Simulation summary

- MgTi2B6 (P6/mmm), on the lattice of MgSc2B6: HSE06 hybrid DFT theoretical electronic band gap 0.00 eV
- Al4As3Sb (Pmm2), at 1.5 GPa: DFT (PBEsol) theoretical min. direct gap 0.748 eV
- AgSnSb2 (Cmmm): DFT-LDA volume 25.2 Å3/atom
- rubidium hexafluorotantalate (RbTaF6) (Fm-3m), +1% [001] uniaxial strain: WC volume 25.9 Å3/atom